## LiCuInAlTe3S [P1]
GGA-PBEsol results
longitudinal speed of sound in a polycrystal: 3.722 km/s
transverse speed of sound in a polycrystal: 1.921 km/s
elastic Debye temperature: 214.4 K